Computed values

formula, symmetry, functional, result
rock-salt ZrC, Fm-3m, r2SCAN, minimum Zr–C interatomic distance 2.36 Å
TbCoC2, Amm2, r2SCAN, first-neighbor distance r(C–C) 1.38 Å; minimum Co–C interatomic distance 1.93 Å; minimum Tb–C interatomic distance 2.64 Å
CsHg3Br7, C2/m, r2SCAN+rVV10, minimum Hg–Br interatomic distance 2.47 Å; minimum Cs–Br interatomic distance 3.43 Å
CuAlOSe, P4/nmm, r2SCAN, minimum Al–O interatomic distance 1.93 Å; first-neighbor distance r(Cu–Cu) 2.49 Å; minimum Cu–Se interatomic distance 2.49 Å